First-principles data

Compound; Symmetry; Case; Method; Remark; Result
(101) tetragonal iron disilicide surface; -; 4.8 Å thick; SG4; -; average DOS within approximately ±0.2 eV of the Fermi level 0.472 states/eV per atom
Sr2ZnPBi; Cmc21; -; DFT-HSE06; doubtful: it includes the strain energy of another functional's geometry; ΔHf -0.91 eV per atom
hexagonal ZnTa4C2P; P-6m2; substitutional Ge impurity at the C site (Ge_C), substitution level 1/8; DFT-r2SCAN; -; "cell parameter a 3.274 Å; c lattice constant 12.42 Å; average bond length at the dopant site (6 nearest neighbors) 2.425 Å; relative change in mean atomic volume 3.569 %"
tetragonal CuAgMg4; I422; -; v2-sregTM; -; average DOS within approximately ±0.2 eV of the Fermi level 0.334 states/eV per atom
Zr2O; -; slab cut parallel to the (010) plane, about 8 Å thick, with tin in place of the outermost zirconium; PBEsol+U; -; average DOS within approximately ±0.2 eV of the Fermi level 0.494 states/eV per atom
orthorhombic AlPdPt2; Fmmm; neutral Pt vacancy (V_Pt) (12-fold site), 32-atom supercell; HSEsol; -; average DOS within approximately ±0.4 eV of the Fermi level 0.420 states/eV per atom
(010) orthorhombic CoLaC2 surface; Amm2; 11.3 Å thick; DFT-r2SCAN; -; WF 3.09 eV
monoclinic Pt3VS4Se4; Pm; free-standing 2D crystal, layer count 2; r2SCAN+D3(BJ); -; total magnetic moment per atom 0.08 Bohr magnetons per atom
(110) tetragonal Pd8Cr surface; I4/mmm; 11.6 Å thick; DFT-r2SCAN; not the ground state; theoretical E_gap 0.00 eV
Cu2SiS3; -; slab cut parallel to the (010) plane, around 11 Å in thickness, indices relative to the ordered structure's axes, outermost S exchanged for Se; DFT-HSE06; -; VBM depth below vacuum 5.07 eV
monoclinic ordered GaP0.25As0.625Sb0.125; Pm; substitutional Zn impurity at the Ga site (Zn_Ga) (site 5 of 8), substitution level 1/16; WC; doubtful: it includes the strain energy of another functional's geometry; substitution energy 0.46 eV
(111) cubic PdNa2H6 surface; Fm-3m; 8.3 Å thick; r2SCAN+rVV10; -; surface energy γ 0.29 J m⁻²